First-principles data

compound, space group, case, theory, lattice parameter along the a axis [Å], lattice constant c [Å], average nearest-neighbor distance at the 2-coordinate dopant site [Å], atomic volume change ΔΩ/Ω_0 [%]
MgC2, P42/mnm, "Ru substituting for Mg, 25% Ru", r2SCAN, 3.860, 4.764, 2.071, -7.162